First-principles data

[r2SCAN meta-GGA] ScHfTa2C4 (P2/m): resistivity–mean free path product along the worst axis = 14.3 ×10⁻¹⁶ Ω m²
[r2SCAN meta-GGA] La3PdPt2 (R-3c, #167): resistivity–mean free path product along the worst axis = 23.5 ×10⁻¹⁶ Ω m²
[r2SCAN meta-GGA] Ag3Pt (P4/mmm, #123): resistivity–mean free path product along the worst axis = 13.8 ×10⁻¹⁶ Ω m²
[r2SCAN meta-GGA] Co3Hf2Sc (P-3m1, #164): resistivity–mean free path product along the worst axis = 16.6 ×10⁻¹⁶ Ω m², spin polarization of the current = 72 %
[r2SCAN meta-GGA] AuCoIr2La6 (R3, #146): resistivity–mean free path product along the worst axis = 36.3 ×10⁻¹⁶ Ω m²
[r2SCAN meta-GGA] Ga2Ni9Ti (P4/mmm, #123): resistivity–mean free path product along the worst axis = 24.0 ×10⁻¹⁶ Ω m², spin polarization of the current = 1 %
[r2SCAN+rVV10] La6SnAs2Se3 (C2/m): resistivity–mean free path product along the worst axis = 30.9 ×10⁻¹⁶ Ω m²
[r2SCAN meta-GGA] CrSi (chromium monosilicide) (P4/nmm, #129): resistivity–mean free path product along the worst axis = 30.1 ×10⁻¹⁶ Ω m²
[r2SCAN meta-GGA] B2Fe8YZr (P6/mmm, #191): resistivity–mean free path product along the worst axis = 16.8 ×10⁻¹⁶ Ω m², spin polarization of the current = 37 %
[r2SCAN meta-GGA] MnP-type platinum silicide: resistivity–mean free path product along the worst axis = 19.2 ×10⁻¹⁶ Ω m²
[r2SCAN meta-GGA] In9Mg3Pd2 (Immm, #71): resistivity–mean free path product along the worst axis = 17.4 ×10⁻¹⁶ Ω m²
[r2SCAN meta-GGA] PdY (Pnma, #62): resistivity–mean free path product along the worst axis = 22.3 ×10⁻¹⁶ Ω m²
[r2SCAN meta-GGA] Au2La3Pd7 (R-3m, #166): resistivity–mean free path product along the worst axis = 35.8 ×10⁻¹⁶ Ω m²
[r2SCAN meta-GGA] Al13Ru4 (C2/m, #12): resistivity–mean free path product along the worst axis = 56.2 ×10⁻¹⁶ Ω m²
[r2SCAN meta-GGA] Pt5Ta (Cmmm, #65): resistivity–mean free path product along the worst axis = 15.9 ×10⁻¹⁶ Ω m²
[r2SCAN meta-GGA] Cr2Zr (Cmcm, #63): resistivity–mean free path product along the worst axis = 24.8 ×10⁻¹⁶ Ω m², spin polarization of the current = -13 %